Calculated properties

Formula, Case, Method, Remark, Kinetic energy of the Cl ejected from the front [eV], Exit angle of the Cl ejected from the front (from the normal) [degrees]
Si(100)-(2×1) with Cl-saturated dimers (1 Cl on each dimer Si), "one impact of a neutral 25 eV F atom, normal incidence, aimed 0.1 Å from the highest Si atom, on a line passing 0.75 Å from an Cl 1.9 Å above the top and 0.10 Å from an Si at the top, slab at 0 K", r²SCAN molecular dynamics, "not checked against measurements; one trajectory, not a mean", 4.35, 49